Simulation summary

orthorhombic ordered CsLiCd₀.₅Hg₀.₅Se₂ (No. 21) by DFT (PBEsol) => average distance from Cd to its 4 nearest neighbors 2.652 Å